Formula, Symmetry, System, Theory, Remark, Result
electron-impact fragmentation of C6F14 gas into a rearranged CF3CFCF2CF2CF2CF3⁺ cation and the atomic anion F⁻, -, parent molecule: perfluorohexane, r2SCAN-D4//ωB97X-D3(BJ), not checked against measurements, thermochemical threshold energy at 0 K 10.85 eV
AlN(0001) (3 NH2 + 1 NH3 on every four surface Al atoms) with the surface product of N-H* + MoF6 → N-MoF5* + HF, -, "reaction MoF5* + H2 → MoHF4* + HF, cell footprint 1.00 nm²", optB88-vdW//r2SCAN+rVV10, not checked against measurements; the adsorbed by-product has given its proton to another atom; the polar slab has an unscreened field; the precursor's own reaction is doubtful; the reference surface relaxed to a lower form, reaction energy (from the separated reactants to the adsorbed products) 0.87 eV; desorption energy of the gaseous product 0.24 eV
polar orthorhombic (Pca21) ZrO2 with Lu on 6.25% of the cation sites and compensating vacancies on 1.56% of the O sites, -, "stress-free, one quasi-random Zr30Lu2O63 cell, uniform polarization reversal through the tetragonal structure", HSE06 on r2SCAN+rVV10 geometries, not checked against measurements, switching barrier 30.3 meV per formula unit
amorphous Si3N4 with 4.3 NH2 and 4.3 NH per nm², -, "reaction [C4H10O3Si]H* + MoO2Cl2 → [C4H10O3Si]MoO2Cl* + HCl at a full inhibitor layer of butyltrihydroxysilane (bound by Si(nBu)(OH)3 + NH2* → SiC4H11O3* + NH3; 3.4 per nm²), 1.16 nm² cell, gas at 10 Pa", transition-state theory on rev-vdW-DF2//r2SCAN+rVV10, not checked against measurements; an unconfirmed saddle; its edge-sharing tetrahedra may be unusually reactive; one patch of a glass that a learned potential made; the separated products may be too high; the slab has a lower form; with estimated vibrations, "log10 of the net rate per site in s⁻¹, ignoring competing reactions (250 °C) -3.2; log10 of the net rate per site in s⁻¹, ignoring competing reactions (400 °C) -2.7; log10 of the net rate per site in s⁻¹, ignoring competing reactions (550 °C) -2.3"
noncentrosymmetric orthorhombic Pca2₁ polymorph of HfO2, -, "(001) thin film, -3% biaxial misfit strain, collective polarization reversal with O²⁻ moving across the cation layers, via space group Pbcm", DFT (LDA), not checked against measurements, spontaneous polarization (half the charge switched along c) 67.0 μC/cm²
clean (111) surface of copper, -, "reaction HfI4 → HfI3* + I* at a full inhibitor layer of acetic acid (bound by AcOH → C2H3O2* + ½ H2; 6.7 per nm²), less one molecule per cell,, cell footprint 1.48 nm²", optB88-vdW//r2SCAN+rVV10, "not checked against measurements; the inhibitors move aside, over an unknown barrier", reaction energy (from the separated reactants to the adsorbed products) -2.55 eV
low-density amorphous InGaZnO4 (4.75 g/cm³), -, "O atom (neighbours Ga at 1.86 Å (which has 3 O), Zn at 1.95 Å (4 O), In at 2.16 Å (5 O); 2.8 Å from the defect) at an O vacancy holding two H (charge 0; as two H on metals; the missing O was bonded to 2 In, 1 Ga and 1 Zn; nearest metals Zn at 2.0 Å, Ga at 2.4 Å, In at 2.5 Å, In at 2.5 Å and Ga at 3.3 Å)", r2SCAN ΔSCF, not checked against measurements; a learned potential made the glass, core-level O 1s binding-energy shift (relative to its element's mean in the defect-free film) 0.02 eV
the 180° domain wall on (10-10) in wurtzite Ga0.935Sc0.065N, -, "the zigzag inversion boundary IDB*, one random arrangement of 216 sites", PBEsol on r2SCAN+rVV10 geometries, not checked against measurements, "wall energy 286 mJ/m²; mean barrier for the wall to move one step, held flat 502 mJ/m²"
Ge, Fd-3m, "in uniaxial strain normal to (111), lateral lattice held", HSE06 on r2SCAN geometries, on a coarse k-mesh that may miss the band edges, band gap (at r2SCAN's highest stress) 0.00 eV
F_O defect in a-In-Zn-O (In/Zn = 1/1), -, "parent site O, CN = 3: Zn (1.96 Å), In (2.02 Å), In (2.14 Å)", DFT (r2SCAN), a learned potential made the glass; not checked against measurements; one site in one model, "reaction energy of filling the O vacancy (negative if favourable) (from ½F2, charge 0 when empty and +1 when filled, Fermi level at the conduction band minimum) -4.77 eV; reaction energy of filling the O vacancy (negative if favourable) (from ½F2, charge +2 when empty and +1 when filled, Fermi level at the conduction band minimum) -4.34 eV"
gaseous Zr(MeCp)2Me, -, name: methylbis(methylcyclopentadienyl)zirconium, r2SCAN-D4//ωB97X-D3(BJ), not checked against measurements, vertical ionization energy 5.60 eV; adiabatic ionization energy 5.60 eV; vertical electron affinity 0.04 eV
"one Ni atom on a perfect, vacancy-free 1T-SnS2 ML sheet (freestanding)", -, at the highest point of the minimum-energy path through the sheet, r2SCAN+rVV10, -, distance from the sheet's mid-plane 0.27 Å; Bader charge of Ni 0.08 e; Hirshfeld moment of Ni 0.00 μB; net spin moment 0 μB; shortest Ni-S distance 2.03 Å; shortest Ni-Sn distance 2.36 Å
"Nb-substituted InGaZnO4 (R3m, 11.1% of the In sublattice, 1.4×10²¹ cm⁻³)", -, "crystal with Ga and Zn in separate layers, periodic array of neutral dopants, at the undoped r2SCAN lattice, site symmetry m", DFT (r2SCAN), "not checked against measurements; the cell's shape limits the site symmetry; another form is close in energy, and other methods may prefer it", mean nearest-neighbor distance of Nb 2.083 Å; shortest nearest-neighbor distance of Nb 2.067 Å; longest nearest-neighbor distance of Nb 2.101 Å; displacement of Nb from the lattice site 0.04 Å; mean nearest-neighbor distance of the replaced atom in the undoped host 2.188 Å
monoclinic As2Se3, #14, "Sn dopant on a Se site, occupying 4e with 2 As neighbours at an average 2.41 Å", hybrid DFT (HSE06), -, "distance from the Sn atom to its nearest neighbour, Se (charge +2) 2.77 Å; displacement of the Sn atom from the lattice site (charge +2) 1.70 Å; distance from the Sn atom to its nearest neighbour, As (charge 0) 2.76 Å; displacement of the Sn atom from the lattice site (charge 0) 0.68 Å; distance from the Sn atom to its nearest neighbour, As (charge -1) 2.73 Å; displacement of the Sn atom from the lattice site (charge -1) 0.23 Å"
germanium vacancy close to the interface between SiO2 and Si0.75Ge0.25(001) strained to the Si lattice constant, -, "2.1 Å into Si0.75Ge0.25 from interface no. 1, site having 1 Ge and 3 Si atoms as bonding partners", hybrid DFT (HSE06), one site in one model, "net spin moment (charge state -2) 0.00 μB; shortest distance across the vacancy, Si-Si (charge state -2) 2.51 Å"
dissociation of adsorbed SiH2F2 into adsorbed SiHF2 and H on Mo(110), -, -, r2SCAN+rVV10//rev-vdW-DF2, the same calculation in rev-vdW-DF2 missed its lab check; it probably has a faster way to split, activation barrier from the adsorbed reactant 0.02 eV; energy of the transition state relative to the gas-phase reactant -2.41 eV